Calculations on [Zr(C9H6NO)(OH)(H2O)4]2+ in water (distorted pentagonal bipyramidal, singlet, ligand bound by 1 phenolic O and 1 ring N; ligand, in any protonation state: 8-hydroxyquinolinate) with B3LYP-D4/C-PCM with no outer waters yield a bond length from Zr to the ligand's phenolic O of 2.064 Å, a bond length from Zr to the ligand's ring N of 2.363 Å, a bond length from Zr to hydroxide of 1.917 Å, a shortest bond length from Zr to water of 2.255 Å and a longest bond length from Zr to water of 2.317 Å.